Computed values

[Hartree-Fock] Cd3Zn4Te7 (#160), silver on the cadmium site (site 2 of 3), 1 of 9 replaced (remark: doubtful): calculated largest energy gap near the Fermi level = 4.051 eV
[DFT (r2SCAN)] Mg10Zn2Sc (#2), widely separated impurity pair: electronic density of states near the Fermi level (within about 0.4 eV) = 0.386 states/eV per atom, E_int of the pair (< 0 for attraction) = -0.071 eV
[SevenNet-0 (machine-learned potential)] ordered Y2Hf0.5Ti0.5IrSi2 (#121): ΔEf = -0.88 eV atom⁻¹
[rVV10] HfPt4S4Se6 (#12), two-dimensional (2D) nanosheet, 2L: cleaving energy = 0.47 J/m2